Computed values

gaseous PtI2 by ωB97M-V//PBE0-D3(BJ) (remark: spin-orbit coupling is treated only roughly) -> spin-state splitting E_BS-singlet − E_triplet 21.5 kJ mol⁻¹